Simulation summary

Compound & Space group & Method & Result \\
\hline
nickel copper germanide (Ni$_3$Cu$_2$Ge) & Cmmm & MACE-MPA-0 (machine-learned potential) & Hill shear modulus 65.08 GPa; polycrystalline Young's modulus (Hill) 172.4 GPa; Voigt-Reuss-Hill Poisson ratio ν$_{VRH}$ 0.324; polycrystalline P-wave velocity 5.291 km/s; shear sound speed (polycrystalline) 2.698 km/s; Debye characteristic temperature from elastic data 397.2 K \\
HfWS2Te2 & P-6m2 & rVV10 & Hill shear modulus 22.86 GPa; polycrystalline Young's modulus (Hill) 58.35 GPa; C$_{11}$ 130.2 GPa; C$_{12}$ 40.81 GPa; C$_{13}$ 14.53 GPa; C$_{33}$ 47.83 GPa \\
yttrium trialuminide & R-3m & PET-OMAD-S (machine-learned potential) & Hill shear modulus 61.17 GPa; polycrystalline Young's modulus (Hill) 146.1 GPa; C$_{11}$ 154.9 GPa; C$_{12}$ 41.94 GPa; C$_{44}$ 64.51 GPa; Voigt-Reuss-Hill Poisson ratio ν$_{VRH}$ 0.194 \\
titanium nickel boride (Ti$_2$NiB$_2$) & Cmmm & SevenNet-0 (machine-learned potential) & Hill shear modulus 93.27 GPa; polycrystalline Young's modulus (Hill) 247.9 GPa; Voigt-Reuss-Hill Poisson ratio ν$_{VRH}$ 0.329; polycrystalline P-wave velocity 8.127 km/s; shear sound speed (polycrystalline) 4.105 km/s; Debye characteristic temperature from elastic data 624.5 K \\